PBEsol ΔSCF on HSE06+D3(BJ) geometries gives a Hf atom (bonded to 7 O at 2.09 to 2.32 Å; 5.5 Å into the amorphous HfO2 from the interface) in a stack of a-HfO2/ML-WS2 (remark: atoms' shifts narrowly missed their lab check; one small model of the interface; the frozen core made Hf's shifts 21% too large in test molecules) a Hf 4f binding energy shift relative to the average inside the amorphous HfO2 of 0.31 eV, an initial-state component of the hafnium 4f chemical shift from the mean peak position inside the amorphous HfO2 of 0.34 eV and an electronic relaxation contribution to the Hf 4f BE shift from the average over interior hafnium atoms of the amorphous HfO2 of -0.03 eV.

harmonic transition-state theory on RPBE//rev-vdW-DF2 gives the bond scission of adsorbed NH3 that gives NH2* and H* on ruthenium (10-11) a log10 k_f(200 °C) in s⁻¹ of 2.3, a log10 k_f(300 °C) in s⁻¹ of 4.0, a log10 k_f(400 °C) in s⁻¹ of 5.2, a lg(k_rev/s⁻¹) at 300 °C, site-normalised, unit coverages of 1.8 and a log10 of the reactive sticking coefficient at 300 °C of -5.4.

spin-polarized r²SCAN+rVV10 on geometries relaxed without spin gives an orthorhombic (Pca2_1) Hf0.5Zr0.5O2(001) ferroelectric capacitor with W(110) electrodes at zero bias (8 cation planes thick, ordered alloy, bcc W strained to fit the film, abrupt single-domain model, polarization counted from cubic fluorite, with W in place of all the outermost cations and 1 O added for each outermost cation at its top interface, at the bottom electrode) (remark: the same calculation in r2SCAN+rVV10 missed its lab check; includes any change in the interface's bonding) an electron barrier with polarization pointing away from the electrode minus that with it pointing toward the electrode of -0.44 eV.

CCSD(T)//ωB97X-D3(BJ) gives the gas-phase dissociation CH2C≡CH → C2H + CH2 (parent molecule: propargyl radical) (remark: not checked against measurements) a bond dissociation energy at 0 K of 6.19 eV.

transition-state theory on ωB97M-V//PBE0-D3(BJ) predicts that the gas-phase reaction CoBr2 + SiH4 → CoHBr + SiH3Br (remark: not checked against measurements; the saddle lies below the separated products; oxidative addition wasn't searched) has a log10 of the pseudo-first-order rate constant in s⁻¹ at 100 Pa of co-reactant and 200 °C of -5.0, a log10 of the pseudo-first-order rate constant in s⁻¹ at 100 Pa of co-reactant and 300 °C of -3.4 and a log10 of the pseudo-first-order rate constant in s⁻¹ at 100 Pa of co-reactant and 400 °C of -2.3.

ωB97M-V/SMD//B3LYP-D4 with no outer waters gives the aqueous conversion of [WO(OH)2(H2O)3]⁺ (distorted octahedral, doublet) to [WO(OH)2(H2O)2]⁺ (square pyramidal, doublet) (water in the balanced reaction taken as liquid) (remark: not checked against measurements) a standard-state Gibbs free energy change (25 °C) of 10.9 kJ/mol.

transition-state theory on RPBE with r²SCAN+rVV10's prefactor predicts that an isolated Ni adatom on Ag(111) (remark: the same calculation in r2SCAN+rVV10 missed its lab check on barriers; only a scale, as the barrier is under 3 kT) has a jump rate per path along the easiest diffusion direction at 25 °C of 2.7e+11 s⁻¹, a jump rate per path along the easiest diffusion direction at 100 °C of 4e+11 s⁻¹, a jump rate per path along the easiest diffusion direction at 250 °C of 6.4e+11 s⁻¹ and a jump rate per path along the easiest diffusion direction at 400 °C of 8.4e+11 s⁻¹.

PBEsol ΔSCF on r²SCAN+rVV10 geometries predicts that a surface Ti atom (bonded to 8 Si, and to F of the adsorbate; 0.1 Å above the adsorbate-free surface's top heavy atom; one of 2 alike) beside reacted hexafluorobutadiene (split into C4F3 (on Si and Ti) and 3 × F (on Ti)) on bare C54-TiSi2(001) (coverage 0.64 per nm²) (remark: its lab check passed, but had no case like this; the thin slab distorts; the surface is metastable, as it has a lower form; other products may be lower) has a Ti 2p3/2 binding energy shift relative to the substrate peak of 1.04 eV.

PW6B95-D3(BJ)//ωB97X-D3(BJ) predicts that Ir(CH2CHCH2)(CO)3 + H2O → IrH(CH2CHCH2)(OH)(CO)3 (gas phase, oxidative addition) (remark: the same calculation in ωB97M-V missed its lab check on activation energies) has an enthalpic barrier at 298 K from infinitely separated reactants along the singlet reaction path of 192.4 kJ/mol.

HSE gives MoSi2-type Au2Al (I4/mmm) (r2SCAN structure) (remark: the lattice has imaginary phonons at 295 K in one or more functionals) a ⟨v_F⟩ of 14.1 ×10⁵ m/s.

ωB97M-V//ωB97X-D3(BJ) gives F atom elimination from SnFBr2 upon gas-phase electron capture to leave the SnBr2⁻ anion (remark: not checked against measurements) a thermochemical threshold at 0 K of 1.27 eV.

ωB97M-V//ωB97X-D3(BJ) gives gaseous Fe(CO)3(NH3) (name: amminetricarbonyliron) (remark: not checked against measurements) a VIE of 6.86 eV and an E(neutral) − E(anion) with both at the neutral equilibrium geometry of 0.08 eV.

r²SCAN gives the O2 interstitial in amorphous InGaZnO4 with a low mass density of 5.53 g cm⁻³ (vs. gas-phase O2, Fermi level set to the CB edge, site by a void, relaxed structure for q = 0: triplet O2, zero metal coordination on each O) (remark: a learned potential made the glass; not checked against measurements, and a related check on crystals missed; without dispersion; one site in one model; includes a lasting rearrangement of the glass) a defect formation energy, q = 0 of 0.08 eV and a defect formation energy, q = -2 of -1.01 eV.

r²SCAN + spin-orbit coupling predicts that Sr3Tl5 (Cmcm) (relaxed using the r2SCAN functional, b the shortest axis and c the longest) has a ρλ along the a axis at constant λ of 43.4 ×10⁻¹⁶ Ω m², a (ρ₀λ)_b, constant mean free path of 36.5 ×10⁻¹⁶ Ω m², a (ρ₀λ)_c, constant mean free path of 48.3 ×10⁻¹⁶ Ω m² and a resistivity-mean free path product ρλ in the constant-λ approximation (from the orientationally averaged conductivity) of 42.2 ×10⁻¹⁶ Ω m².

DFT-LDA gives an R-type WSe2 homobilayer with AbA BcB stacking (P = 8 GPa along the layer normal, ABC notation starting at the bottom, uppercase for anion sites) (remark: not checked against measurements) a valence band edge referenced to the upper vacuum level of -4.797 eV and a conduction band edge with respect to the vacuum level above the slab of -3.984 eV.

r²SCAN predicts that InP (F-43m) (under (001)[100] shear, all other stress components relaxed) (remark: this method missed its lab check) has a normalized ideal shear strength τ_max/G of 0.250.

DD-r²SCAN predicts that the H_i–H_i pair in monoclinic HfO2 (P2_1/c) (total magnetization (μB): 0 for q = 0, 1 for q = -1) (remark: one charge is never the lowest (negative U)) has a (-1/0) acceptor level above the valence band of 6.04 eV and a (-1/0) acceptor level below the conduction band of 0.54 eV.

scalar-relativistic r²SCAN predicts that an isolated system of two neutral zinc atoms (lowest-energy electronic solution found, vs. two non-interacting atoms) (remark: not checked against measurements) has a V(r = 1.2 Å) of 39.23 eV, a V(r = 1.3 Å) of 25.24 eV, a V(r = 1.4 Å) of 16.61 eV, a V(r = 1.5 Å) of 10.94 eV, a V(r = 1.6 Å) of 7.239 eV and a V(r = 1.8 Å) of 3.181 eV.

r²SCAN gives an O atom (bonded to 2 In and 2 Zn; 3.08 Å from the defect) at interstitial H (charge -1; as H on metal; nearest metals Zn at 1.7 Å, Zn at 1.7 Å, In at 2.7 Å, In at 3.0 Å and Zn at 3.0 Å) in amorphous In-Zn oxide (In:Zn = 1:5) (remark: not checked against measurements; a learned potential made the glass; usually not the lowest form at this charge; without the cell's charged background, about 0.2 eV higher per unit of positive charge; with the core hole its sign may differ) an initial-state O 1s core-level shift (CLS) from the mean O binding energy in the defect-free film of -0.09 eV and an initial-state chemical shift of the O 1s XPS binding energy from the same atom's defect-free value of 0.01 eV.

HSE gives P_i in 2H-AlN (remark: a lower state may be missing; this method missed its lab check) a most positive stable charge state of 5 e and a lowest stable net charge of -1 e.

B2GP-PLYP-D3(BJ)//ωB97X-D3(BJ) gives the gas-phase dissociative ionization e⁻ + SnCp → Sn⁺ + Cp + 2 e⁻ (remark: not checked against measurements) a thermochemical threshold at 0 K of 9.59 eV.

r²SCAN+rVV10 predicts that the reaction O-H* + GaCl3 → O-GaCl2* + HCl on amorphous Al2O3 surface with an OH density of 7.2 nm⁻² (surface cell area 1.11 nm²) (remark: one patch of a glass that a learned potential made; other bonds change too; the slab has a lower form) has an interatomic distance across the newly formed Ga–O bond in the relaxed product of 1.85 angstrom.

r²SCAN-D4//ωB97X-D3(BJ) predicts that the gas-phase ion-pair formation e⁻ + SnCl(OH)2 → SnCl(OH)⁺ + OH⁻ + e⁻ (remark: not checked against measurements) has a thermochemical threshold at 0 K of 9.87 eV.

CCSD(T)//PBE0-D3(BJ) predicts that the gas-phase reaction MoCl5 → MoCl4 + Cl has a bond-breaking enthalpy at 298 K of 174.6 kJ/mol.